* α-Al$_{2}$O$_{3}$ in R$\bar{3}$c, no. 167, chlorine–carbon defect pair (Cl$_{O}$–C$_{Al}$), charge +1, spin 1/2, about C1 symmetry, nucleus: Al with 6 O at 1.81 to 2.04 Å, 3.03 Å from the atom with the most spin: HSE quadrupole coupling eQVzz/h of ²⁷Al 3.78 MHz, field-gradient asymmetry η 0.25, net spin on the atom (in its Voronoi cell) 0.007 electrons, net s spin on the atom (in its PAW sphere) 0.002 electrons, net p spin on the atom (in its PAW sphere) 0.003 electrons, net d spin on the atom (in its PAW sphere) 0.001 electrons
* AlN, lithium at the aluminum position, charge -1, spin 1/2, about C3v symmetry, nucleus: Al with 4 N at 1.82 to 1.92 Å, 3.77 Å from the atom with the most spin, mean of 6 alike: DD-PBE0 on HSE06 geometries quadrupole coupling eQVzz/h of ²⁷Al -6.95 MHz, net spin on the atom (in its Voronoi cell) -0.001 electrons